Simulation summary

r2SCAN + T-matrix and Boltzmann transport run on GaInZnO4 in R3m, rhombohedral, substitutional Ca on the Ga site (CaGa), ordered model, charge -1, no free-carrier scattering, 1e20 defects/cm³ (remark: this method missed its lab check on dopants that give free carriers; the defect's scattering is probably a little low; the real, disordered material conducts heat much less well) finished: average phonon-defect scattering rate at 1.5 THz due to force-constant changes only = 0.97 ns⁻¹, average phonon-defect scattering rate at 2 THz due to force-constant changes only = 7.4 ns⁻¹
r2SCAN on r2SCAN+rVV10 geometries run on Re-substituted 2H-MoTe2 (P63/mmc, 3.12% of Mo replaced, N_Re = 4.1×10²⁰ cm⁻³), bulk layered crystal, periodic array of neutral dopants, at the undoped r2SCAN+rVV10 lattice, site symmetry mm2, no spin-orbit coupling (remark: not checked against measurements; another form is close in energy, and other methods may prefer it) finished: calculated centre of gravity of the majority-spin impurity band in the band gap above the top of the valence band = 0.52 eV, calculated lower edge of the spin-up (majority) impurity band in the bandgap relative to E_V = 0.47 eV, calculated E_top − E_VBM of the majority-spin in-gap impurity band = 0.58 eV, occupation of the spin-up (majority) impurity band in the bandgap = 100 %, weight of the majority-spin in-gap impurity states on the Re site = 25 %, weight of the majority-spin in-gap impurity band on the neighbors of Re = 10 %
optB86b-vdW on r2SCAN geometries run on AuAl2 in Fm-3m, Y migration by the vacancy mechanism, on Al's site, paired with a vacancy of Al (remark: the same calculation in r2SCAN missed its lab check; may not be converged with the cell's size) finished: activation energy for diffusion with a frozen-in vacancy concentration = 0.40 eV
ωB97M-V/SMD//B3LYP-D4 run on the aqueous cleavage of the Si-O bond of Si(OH)2F-OSiH3 (a cluster model of SiO2) by H3PO4, 2 further explicit waters, etchant at 1 mol/L, associative path (remark: this method missed its lab check) finished: ΔE_elec of the reactant complex vs. separated reactants = -47.7 kJ mol⁻¹, electronic energy of transition state 1 (silicon–oxygen bond formation) referenced to the infinitely separated reactants = -30.2 kJ mol⁻¹, ΔE_el (separated reactants → INT1 adduct) = -43.6 kJ mol⁻¹, electronic energy of the second transition state (hydrogen transfer) with respect to the isolated reactants = -8.2 kJ mol⁻¹, electronic energy of the addition intermediate Int2 relative to the separated-reactant asymptote = -13.4 kJ mol⁻¹, ΔE_el of the Si–O bond-breaking transition state TS3 vs. separated reactants = -10.8 kJ mol⁻¹
rev-vdW-DF2 run on the transition state for diffusion of N into the Rh(100) surface, the most weakly bound atom of an adsorbed layer of 10.4 N atoms/nm² (6 per cell), with the others left on the surface, between its most stable site on the surface and that up to 2.15 Å deep finished: maximum host-atom displacement induced by all N atoms in the cell = 1.34 Å, host deformation energy E_def (per cell, all N atoms combined) = 4.45 eV
DFT-HSE06 run on As_Ga close to the Al2O3–In0.5Ga0.5As(001) interface, In0.5Ga0.5As As-terminated, 5.4 Å into the In0.5Ga0.5As from interface 2, the lower As-terminated (001) face of In0.5Ga0.5As against Al2O3, at a site bonded to 4 As (remark: one site in one model) finished: net spin polarization N↑ − N↓ in charge state +1 = 1 μB, d(As–As), shortest bond of the As atom, q = +1 = 2.531 Å, IAO partial charge on As (charge state +1) = 0.24 e, maximum Hirshfeld spin moment on a single atom (As), charge state +1 = 0.23 μB
HSE06 ΔSCF on r2SCAN geometries run on amorphous InGaO_x (In/Ga = 2/1), Ga atom (with a share of the trapped electrons; neighbours O at 1.90, 1.97 and 2.02 Å; nearest metal In at 3.17 Å; 1.74 Å from the defect) at an O vacancy (charge 0; the missing O was bonded to 1 In and 2 Ga; nearest metals Ga at 1.7 Å, Ga at 2.0 Å, In at 2.4 Å, In at 2.9 Å and Ga at 3.7 Å) (remark: not checked against measurements; a learned potential made the glass; it may ionize in a larger cell) finished: Ga 2p core-level binding energy shift relative to the Ga average in the defect-free film = -0.98 eV
HSE06 (relaxed in HSE06) run on H interstitial in 3:1:2 (In:W:Zn) amorphous In-W-Zn oxide, 155-atom sample no. 2, Fermi level at the conduction band minimum, against ½H2 (remark: a learned potential made the glass; the activation energy is too high, to judge by measurements on In-Ga-Zn oxides) finished: E_f + E_m (lowest formation energy, long-range migration barrier), q = +1 = 0.74 eV